## intermetallic HfPd$_6$Zn in P4/mmm
DFT (r2SCAN) results
EFG V$_{zz}$ (Hf): -7.06 ×10²¹ V/m²
Hf quadrupolar asymmetry parameter η$_Q$: 0.00
Hf quadrupolar coupling magnitude: 575 MHz
highest nuclear quadrupole resonance frequency of hafnium: 123 MHz
EFG V$_{zz}$ (Zn): 0.80 ×10²¹ V/m²
Zn quadrupolar asymmetry parameter η$_Q$: 0.00

## WOBr4 in I4/m
r2SCAN+rVV10 results
EFG V$_{zz}$ (Br): 21.7 ×10²¹ V/m²
Br quadrupolar asymmetry parameter η$_Q$: 0.06
Br quadrupolar coupling magnitude: 162 MHz
highest nuclear quadrupole resonance frequency of bromine: 81.2 MHz